## isolated gold adatom on the (110) surface of molybdenum subjected to 1.5% tensile biaxial strain
GGA-PBEsol results
remark: not checked against measurements
lowest hopping diffusion barrier: 0.238 eV

## a single Al adatom on monolayer WS2 under 1.5% of biaxial tension
rev-vdW-DF2 results
remark: the same calculation in r2SCAN+rVV10 missed its lab check on barriers; the program warned about an electronic state
lowest hopping diffusion barrier: 0.181 eV